compound  symmetry  case  functional  remark  result
NiAs-type ZrTe  P6<sub>3</sub>/mmc, No. 194  -  MACE-MPA-0 (machine-learned potential)  -  lowest ω<sub>opt</sub>(Γ) (< 0 if imaginary) 127.8 cm⁻¹
rhombohedral Al4 Co1 Nb2 Rh1  R-3m, No. 166  P = 12 GPa  LAK  doubtful  electronic density of states near the Fermi level (within about 0.2 eV) 0.976 states/eV per atom; DOS spin polarization near E<sub>F</sub> -3.52 %
monoclinic Mg1 O6 Zn5  Cm, No. 8  -  rigid-ion Morse (force field)  without LO-TO splitting  ω<sub>max</sub>(Γ) 668 cm⁻¹
TaVN2  P-6  -1.5% uniaxial strain along [1-100]  PBE  -  average transverse strain 0.401 %